Co1 Te1 [P6₃/mmc] / r²SCAN+rVV10, for the best-conducting or the mean polarisation (remark: above a zero of ε1 at 0.25 eV that is too damped to count) / energy of the lowest plasmon for the best-conducting or the mean polarisation: 19.50 eV
B2 Nb2 Ta1 [P4/mbm], wavelength: 633, thickness: 10 / r²SCAN, for the best-conducting or the mean polarisation (remark: above a zero of ε1 at 1.52 eV that is too damped to count) / energy of the lowest plasmon for the best-conducting or the mean polarisation: 22.36 eV
Se1 Ta3 [P4/nmm] / r²SCAN, for the best-conducting or the mean polarisation (remark: above a zero of ε1 at 2.19 eV that is too damped to count) / energy of the lowest plasmon for the best-conducting or the mean polarisation: 22.02 eV
Al2 Dy1 Ge2 [P3̄m1] / r²SCAN, for the best-conducting or the mean polarisation (remark: above a zero of ε1 at 1.40 eV that is too damped to count) / energy of the lowest plasmon for the best-conducting or the mean polarisation: 15.50 eV
La6CoHg2 [Amm2] / r²SCAN, for the best-conducting or the mean polarisation (remark: above a zero of ε1 at 0.30 eV that is too damped to count) / energy of the lowest plasmon for the best-conducting or the mean polarisation: 10.19 eV
Au1 Ga3 Sm1 [I4mm] / r²SCAN, for the best-conducting or the mean polarisation (remark: above a zero of ε1 at 0.60 eV that is too damped to count) / energy of the lowest plasmon for the best-conducting or the mean polarisation: 13.79 eV
Ba3 Nb4 O12 [Im3̄m] / r²SCAN, for the best-conducting or the mean polarisation / energy of the lowest plasmon for the best-conducting or the mean polarisation: 1.75 eV
O1 Pb2 Zr6 [P4/mnc] / r²SCAN, for the best-conducting or the mean polarisation (remark: above a zero of ε1 at 0.38 eV that is too damped to count) / energy of the lowest plasmon for the best-conducting or the mean polarisation: 15.65 eV